Simulation summary

Calculations on an O atom (bonded to 2 Ga and 1 Zn at 1.83 to 2.05 Å) in amorphous Ga-Zn-O with Ga:Zn = 1:2 (sample 5, generated by quenching, no defect introduced) with HSE06 on r²SCAN geometries (remark: such values missed their lab check; a learned potential made the glass) yield a ¹⁷O NMR quadrupolar coupling parameter C_Q of 4.65 MHz. Calculations on an O atom (bonded to 3 In and 1 Ga at 1.84 to 2.26 Å) in amorphous In-Ga oxide (In:Ga = 2:1) (defect-free, quenched sample 3) with r²SCAN (remark: such values missed their lab check; a learned potential made the glass) yield a ¹⁷O NMR quadrupolar coupling parameter C_Q of 2.43 MHz and a quadrupolar asymmetry parameter ηQ of 0.76. Calculations on an O atom (bonded to 1 Ga and 3 Zn at 1.78 to 2.10 Å) in amorphous Ga-Zn-O with Ga:Zn = 1:1 (sample 6, generated by quenching, no defect introduced) with r²SCAN (remark: such values missed their lab check; a learned potential made the glass) yield a ¹⁷O NMR quadrupolar coupling parameter C_Q of -2.40 MHz and a quadrupolar asymmetry parameter ηQ of 0.71. With HSE06 on r²SCAN geometries, we obtain for an O atom (bonded to 4 In at 2.12 to 2.38 Å) in amorphous indium gallium zinc oxide with an atomic ratio of In:Ga:Zn = 10:1:1 (sample 6, generated by quenching, no defect introduced) (remark: such values missed their lab check; a learned potential made the glass) a ¹⁷O NMR quadrupolar coupling parameter C_Q of 1.51 MHz.